Calculated properties

Q: What does DFT (PBEsol) give for a lithium dopant on a potassium site in monoclinic V3KO8 (P21/m) (on 1 of 4 sublattice sites)?
A: The substitution energy E_sub is 0.64 eV.

Task: estimate the HSE12 result for CrSi2-type NbGe2(0001) surface (film thickness 9.0 Å).
Answer: electronic density of states near the Fermi level (within about 0.2 eV) 0.552 states/eV per atom

Q: What does DFT (r2SCAN) give for a scandium dopant on a titanium site (12-fold site) in trigonal Ti2As (P31m) (on 1 of 18 sublattice sites)?
A: The substitution energy E_sub is -0.03 eV.

Task: estimate the DFT (PBEsol) result for Ti4RhAl3 (P1).
Answer: mass density 5.006 g/cm3, mean NN distance 2.662 Å and average distance between Rh and its 12 nearest neighbours 2.765 Å

Task: estimate the rev-vdW-DF2 result for an atomically thin sheet of orthorhombic MoWTe4 (Cmm2) (2L) (remark: doubtful).
Answer: electron effective mass m* 0.43 m_e

Task: estimate the HISS result for the (110) surface of Rh4Co (I4/m) (4.2 Å film) (remark: doubtful).
Answer: electron work function 4.19 eV

Q: What does hybrid DFT (HSE06) give for the (001) surface of MnPt3Cu (Cmcm) (7.7 Å film) (remark: not the ground state)?
A: The electronic density of states near the Fermi level (within about 0.2 eV) is 0.362 states/eV per atom, the electron spin polarization in an energy window around EF is -4.15 % and the maximum atom-resolved spin moment is 4.531 μ_B.

Q: What does PBEsol+D3(BJ) give for GaAl2As3 (Cmc21)?
A: The directional harmonic mean hole mass ⟨1/mh*⟩⁻¹ is 0.234 m_e.

Q: What does DFT (r2SCAN) give for AlPt13Pd2 (P4/mmm) (far pair)?
A: The minimum Al–Al separation is 5.546 Å.

Task: estimate the DFT (r2SCAN) result for a neutral Au vacancy in Pd3Au4Bi (I4/mmm) (32-atom cell).
Answer: mean outward displacement of first-shell atoms from the defect site -0.047 Å and maximum change in position of a host atom 0.337 Å

Q: What does DFT (r2SCAN) give for neutral hydrogen at an interstitial site in trigonal Sc3N2 (P-3m1) (35 atoms/cell)?
A: The electronic density of states near the Fermi level (within about 0.4 eV) is 0.411 states/eV per atom.

Q: What does OFR2 give for a cadmium dopant on an indium site (site 3 of 3) in orthorhombic In3N2P (Cmc21) (on 1 of 12 sublattice sites)?
A: The electronic density of states near the Fermi level (within about 0.4 eV) is 0.132 states/eV per atom.

Q: What does rVV10 give for a phosphorus dopant on a sulfur site (site 1 of 2) in triclinic GaSH (P1) (on 1 of 8 sublattice sites) (remark: doubtful: the cell isn't fully relaxed)?
A: The M_tot per cell is 0.889 μ_B and the maximum atom-resolved spin moment is 0.216 μ_B.

Task: estimate the r2SCAN+rVV10 result for tetragonal Co6TaZrSc4 (I4/mmm).
Answer: magnetization M 0.29 Bohr magnetons per atom

Task: estimate the hybrid DFT (HSE06) result for a (11-20)-oriented film of Zr4CSb2As (thickness ≈ 7 Å, Sn substituted for the outermost Sb).
Answer: electronic density of states near the Fermi level (within about 0.2 eV) 0.643 states/eV per atom

Q: What does MACE-MPA-0 (machine-learned potential) give for orthorhombic Al3Au2IrZrHf2 (Amm2) (remark: without LO-TO splitting)?
A: The highest optical phonon frequency at Γ is 340 cm⁻¹.

Task: estimate the DFT (PBEsol) result for an iron dopant on a germanium site in lithium niobate-type ZnGeO3 (on 1 of 8 sublattice sites).
Answer: calculated highest occupied to lowest unoccupied eigenvalue gap 0.000 eV

Q: What does TPSSh give for a neutral Te vacancy (site 1 of 3) in Sr2GeTe4 (Ama2) (28-atom cell)?
A: The calculated largest energy gap near the Fermi level is 1.149 eV and the calculated highest occupied to lowest unoccupied eigenvalue gap is 1.149 eV.

Q: What does HISS give for trigonal Ag3MgCa2 (P-3m1)?
A: The electronic density of states near the Fermi level (within about 0.4 eV) is 0.427 states/eV per atom.

Task: estimate the r2SCAN+rVV10 result for orthorhombic PtCa2O4(100) surface (Pbam) (film thickness 8.6 Å).
Answer: calculated smallest valence-to-conduction band gap at the same k-point 0.634 eV

Q: What does hybrid DFT (HSE06) give for Re substituting for Ni in wolframite-type NiMoO4 (P2/c) (1 in 4) (remark: not the ground state; doubtful: it includes the strain energy of another functional's geometry)?
A: The substitution energy E_sub is 2.01 eV.

Task: estimate the hybrid DFT (HSE06) result for Mn4SnO8 (C2/m) (remark: not the ground state).
Answer: calculated largest energy gap near the Fermi level 2.908 eV, calculated highest occupied to lowest unoccupied eigenvalue gap 2.908 eV and maximum atom-resolved spin moment 3.521 μ_B

Task: estimate the DSH result for a zirconium dopant on an indium site (site 2 of 2) in rhombohedral In2Zn3Se6 (R3) (on 1 of 6 sublattice sites).
Answer: calculated largest energy gap near the Fermi level 1.671 eV, M_tot per cell 1 μ_B and maximum atom-resolved spin moment 0.345 μ_B

Q: What does SG4 give for tetragonal CdCu2O4 (I41/a)?
A: The elastic stiffness c13 is 109.0 GPa, the elastic stiffness c33 is 311.6 GPa, the elastic stiffness c44 is 54.80 GPa and the ν (Hill average) is 0.340.